First-principles data

CHCCCH adsorbed on the Rh (100) facet by r2SCAN+rVV10//rev-vdW-DF2 (remark: the same calculation in rev-vdW-DF2 missed its lab check on binding energies) → harmonic Gibbs free energy of adsorption at 10 Pa and 200 °C -4.23 eV, harmonic Gibbs free energy of adsorption at 10 Pa and 300 °C -3.95 eV, harmonic Gibbs free energy of adsorption at 10 Pa and 400 °C -3.66 eV
CH2CHCHCH2 adsorbed on Ir(100) by optB88-vdW//rev-vdW-DF2 (remark: the same calculation in rev-vdW-DF2 missed its lab check on binding energies) → harmonic Gibbs free energy of adsorption at 10 Pa and 200 °C -1.53 eV, harmonic Gibbs free energy of adsorption at 10 Pa and 300 °C -1.25 eV, harmonic Gibbs free energy of adsorption at 10 Pa and 400 °C -0.96 eV
Ru(Me-amd)2(CO)2 adsorbed on Ru(10-15), Me-amd: N,N'-dimethylacetamidinate by RPBE//rev-vdW-DF2 (remark: the same calculation in rev-vdW-DF2 missed its lab check on binding energies; some starts fell apart, so it may be short-lived) → harmonic Gibbs free energy of adsorption at 10 Pa and 200 °C 0.12 eV
SiCl3I on Si-terminated Mo5Si3(110) by optB88-vdW//rev-vdW-DF2 (remark: the same calculation in rev-vdW-DF2 missed its lab check on binding energies) → harmonic Gibbs free energy of adsorption at 10 Pa and 200 °C 0.57 eV, harmonic Gibbs free energy of adsorption at 10 Pa and 300 °C 0.82 eV, harmonic Gibbs free energy of adsorption at 10 Pa and 400 °C 1.07 eV
Cu(acac)2 adsorbed on Al/Cu-terminated θ-CuAl2(101), acac: acetylacetonate by optB88-vdW//rev-vdW-DF2 (remark: the same calculation in rev-vdW-DF2 missed its lab check on binding energies; some starts fell apart, so it may be short-lived) → harmonic Gibbs free energy of adsorption at 10 Pa and 200 °C -3.28 eV, harmonic Gibbs free energy of adsorption at 10 Pa and 300 °C -2.97 eV, harmonic Gibbs free energy of adsorption at 10 Pa and 400 °C -2.67 eV
CH3CHCHC(CH3)O on Al-terminated Ni2Al3(10-11) by RPBE//rev-vdW-DF2 (remark: the same calculation in rev-vdW-DF2 missed its lab check on binding energies) → harmonic Gibbs free energy of adsorption at 10 Pa and 200 °C -0.54 eV, harmonic Gibbs free energy of adsorption at 10 Pa and 300 °C -0.23 eV, harmonic Gibbs free energy of adsorption at 10 Pa and 400 °C 0.06 eV
AlBrCl2 adsorbate on D0₂₃-type ZrAl3(110), Al termination by RPBE//rev-vdW-DF2 (remark: the same calculation in rev-vdW-DF2 missed its lab check on binding energies) → harmonic Gibbs free energy of adsorption at 10 Pa and 200 °C -0.07 eV, harmonic Gibbs free energy of adsorption at 10 Pa and 300 °C 0.19 eV, harmonic Gibbs free energy of adsorption at 10 Pa and 400 °C 0.45 eV
Al(CH3CH(CH2)CH3)3 adsorbed on Al-terminated NiAl(100) by rev-vdW-DF2 (remark: this method missed its lab check on binding energies; some starts fell apart, so it may be short-lived) → harmonic Gibbs free energy of adsorption at 10 Pa and 200 °C -0.33 eV, harmonic Gibbs free energy of adsorption at 10 Pa and 300 °C -0.03 eV, harmonic Gibbs free energy of adsorption at 10 Pa and 400 °C 0.28 eV